{"compound": "gallium zinc oxide (amorphous, 1 Ga per 1 Zn)", "system": "Zn atom (bonded to 4 O at 1.93 to 2.07 Å), pristine, quenched model 8", "method": "r2SCAN with semicore states", "remark": "such values missed their lab check; a learned potential made the glass", "nuclear quadrupole coupling constant C_Q of ⁶⁷Zn [MHz]": 15.4}